At the r2SCAN meta-GGA level, La3Ni7Ag2 in R-3m shows a spectral reflectance R(λ) at 450 nm of 53 %, a spectral reflectance R(λ) at 550 nm of 55 %, a spectral reflectance R(λ) at 633 nm of 58 % and a spectral reflectance R(λ) at 650 nm of 59 %.